Computed values

crystal & symmetry & system & functional & remark & result & experiment \\
\hline
strontium silver fluoride (SrAg$_6$F$_8$) & R-3, rhombohedral & -3% uniaxial strain parallel to [1-100] & GGA-PBEsol & - & c 9.503 Å; mass per unit volume 6.465 g cm⁻³; ⟨d$_{NN}$⟩ 2.253 Å; minimum first-shell coordination distance d$_{min}$ of F 2.226 Å; maximum first-shell bond length around fluorine 2.823 Å; mean transverse normal strain 1.278 % & - \\
Cu4SSeTe2 & P3m1 & +3% biaxial strain in the (10-10) plane & r²SCAN & - & c 13.85 Å; mass per unit volume 5.912 g cm⁻³; ⟨d$_{NN}$⟩ 2.382 Å; minimum first-shell coordination distance d$_{min}$ of Se 2.333 Å; maximum first-shell bond length around selenium 2.404 Å; strain perpendicular to the (10-10) plane -4.460 % & - \\
V-Sn compound V$_2$Sn & I4/mmm, tetragonal & -2% (100) biaxial strain & r²SCAN & - & c 8.701 Å; mass per unit volume 7.947 g cm⁻³; ⟨d$_{NN}$⟩ 2.633 Å; minimum first-shell coordination distance d$_{min}$ of Sn 2.751 Å; maximum first-shell bond length around tin 2.804 Å; strain perpendicular to the (100) plane 2.127 % & - \\
Mn-Co-Ga compound MnCo$_3$Ga$_4$ & P4/mmm, tetragonal & - & r²SCAN & doubtful & c 12.02 Å & - \\
rhombohedral Al$_4$C$_3$ & - & -0.5% uniaxial strain parallel to [1-100] & r²SCAN & - & c 24.94 Å; mass per unit volume 2.997 g cm⁻³; ⟨d$_{NN}$⟩ 1.959 Å; minimum first-shell coordination distance d$_{min}$ of C 1.914 Å; maximum first-shell bond length around carbon 2.168 Å; mean transverse normal strain 0.107 % & unstrained Al4C3 (9R, R-3m): a = 3.33, c = 24.89 Å (X-ray diffraction); unstrained Al4C3 (hexagonal, R-3m): density = 2.99 g/cm³ \\
Cs4Sn3PbSb4 & P3m1 & -1.6% biaxial strain in the (10-10) plane & HSE & - & c 6.949 Å; mass per unit volume 5.316 g cm⁻³; ⟨d$_{NN}$⟩ 3.204 Å; minimum first-shell coordination distance d$_{min}$ of Pb 2.992 Å; maximum first-shell bond length around lead 3.020 Å; strain perpendicular to the (10-10) plane 1.258 % & - \\
Ba$_2$Zn$_2$AsSbF$_2$ & P4mm, tetragonal & -1% uniaxial strain parallel to [100] & r²SCAN & - & c 9.761 Å; mass per unit volume 5.849 g cm⁻³; ⟨d$_{NN}$⟩ 2.634 Å; minimum first-shell coordination distance d$_{min}$ of F 2.628 Å; maximum first-shell bond length around fluorine 2.657 Å; mean transverse normal strain 0.282 % & - \\
Cd$_2$SnSiP$_4$ & I-4, tetragonal & -1.2% (110) biaxial strain & r²SCAN & - & c 10.92 Å; mass per unit volume 4.477 g cm⁻³; ⟨d$_{NN}$⟩ 2.356 Å; minimum first-shell coordination distance d$_{min}$ of Sn 2.503 Å; maximum first-shell bond length around tin 2.512 Å; strain perpendicular to the (110) plane 0.920 % & - \\
wurtzite ZnSe & P63mc & -1.5% biaxial strain in the (10-10) plane & r²SCAN & - & c 6.473 Å; mass per unit volume 5.361 g cm⁻³; ⟨d$_{NN}$⟩ 2.436 Å; minimum first-shell coordination distance d$_{min}$ of Se 2.436 Å; maximum first-shell bond length around selenium 2.448 Å; strain perpendicular to the (10-10) plane 1.247 % & unstrained ZnSe (wurtzite, P63mc): a = 3.996, c = 6.55 Å, density = 5.26 g/cm³ (300 K) \\
In$_4$NPAs$_2$ & P3m1, trigonal & -1.5% (10-10) biaxial strain & r²SCAN & - & c 13.27 Å; mass per unit volume 5.660 g cm⁻³; ⟨d$_{NN}$⟩ 2.422 Å; minimum first-shell coordination distance d$_{min}$ of In 2.154 Å; maximum first-shell bond length around indium 2.620 Å; strain perpendicular to the (10-10) plane 1.494 % & - \\
In4AlN5 & R3m & -1.5% uniaxial strain along [1-100] & r²SCAN & - & c 42.62 Å; mass per unit volume 6.390 g cm⁻³; ⟨d$_{NN}$⟩ 2.067 Å; minimum first-shell coordination distance d$_{min}$ of N 1.860 Å; maximum first-shell bond length around nitrogen 2.189 Å; mean transverse normal strain 0.466 % & - \\
CsMg4PAs2 & P4/mmm & -1% biaxial strain in the (100) plane & r²SCAN & - & c 10.62 Å; mass per unit volume 3.292 g cm⁻³; ⟨d$_{NN}$⟩ 2.768 Å; minimum first-shell coordination distance d$_{min}$ of P 2.731 Å; maximum first-shell bond length around phosphorus 2.746 Å; strain perpendicular to the (100) plane 0.308 % & - \\
manganese cobalt germanide (Mn$_3$Co$_4$Ge) & I4/mmm, tetragonal & +1.6% (100) biaxial strain & r²SCAN & - & c 11.58 Å; mass per unit volume 8.367 g cm⁻³; ⟨d$_{NN}$⟩ 2.456 Å; minimum first-shell coordination distance d$_{min}$ of Co 2.451 Å; maximum first-shell bond length around cobalt 2.507 Å; strain perpendicular to the (100) plane -1.013 % & - \\
t-HfO$_2$ & - & -1.2% (100) biaxial strain & r²SCAN & - & c 5.140 Å; mass per unit volume 10.66 g cm⁻³; ⟨d$_{NN}$⟩ 2.058 Å; minimum first-shell coordination distance d$_{min}$ of O 2.052 Å; maximum first-shell bond length around oxygen 2.072 Å; strain perpendicular to the (100) plane 0.974 % & unstrained HfO2 (tetragonal, P42/nmc): density = 10.01 g/cm³ (theoretical density) \\
Y3Au2Ga & P4/mmm & +0.75% uniaxial strain along [100] & r²SCAN & - & c 10.77 Å; mass per unit volume 8.777 g cm⁻³; ⟨d$_{NN}$⟩ 3.093 Å; minimum first-shell coordination distance d$_{min}$ of Ga 3.100 Å; maximum first-shell bond length around gallium 3.100 Å; mean transverse normal strain -0.253 % & - \\
TlHBr & Immm, orthorhombic & - & GGA-PBEsol & doubtful & c 16.75 Å & - \\
BaO & P63/mmc & - & r²SCAN & doubtful & c 5.576 Å & - \\
rubidium potassium zinc antimonide (RbKZn$_2$Sb$_2$) & P-3m1, trigonal & - & HSE & doubtful: two programs disagree under PBEsol & c 11.01 Å & - \\
Hg$_4$Si$_3$GeTe$_4$ & P3m1, trigonal & - & r2SCAN+rVV10 & doubtful: two programs disagree under rVV10 & c 5.425 Å & - \\
barium scandium bismuth oxide (Ba$_2$ScBiO$_6$) & R-3, rhombohedral & -2% (0001) biaxial strain & GGA-PBEsol & doubtful: the cell's symmetry or starting geometry may have kept it from a lower structure & c 14.65 Å; minimum first-shell coordination distance d$_{min}$ of Bi 2.078 Å; maximum first-shell bond length around bismuth 2.078 Å; strain perpendicular to the (0001) plane 1.544 % & - \\
magnesium zinc lead arsenide (MgZnPb$_2$As$_4$) & I-4, tetragonal & +2.4% uniaxial strain parallel to [100] & r²SCAN & - & c 12.16 Å; mass per unit volume 5.935 g cm⁻³; ⟨d$_{NN}$⟩ 2.559 Å; minimum first-shell coordination distance d$_{min}$ of Mg 2.615 Å; maximum first-shell bond length around magnesium 2.617 Å; mean transverse normal strain -0.849 % & - \\
CdSiF$_6$ & R-3, rhombohedral & +2% (10-10) biaxial strain & HSE & - & c 13.85 Å; mass per unit volume 3.818 g cm⁻³; ⟨d$_{NN}$⟩ 1.761 Å; minimum first-shell coordination distance d$_{min}$ of F 1.692 Å; maximum first-shell bond length around fluorine 1.693 Å; strain perpendicular to the (10-10) plane -0.880 % & - \\
NiAuPb2 & P-3m1 & -2.4% biaxial strain in the (10-10) plane & r²SCAN & - & c 5.180 Å; mass per unit volume 12.97 g cm⁻³; ⟨d$_{NN}$⟩ 2.661 Å; minimum first-shell coordination distance d$_{min}$ of Pb 2.733 Å; maximum first-shell bond length around lead 2.934 Å; strain perpendicular to the (10-10) plane 3.057 % & - \\
Cs2PbI2At2 & I4/mmm & at 1.5 GPa & r²SCAN & doubtful: two programs disagree under PBEsol & c 18.99 Å & - \\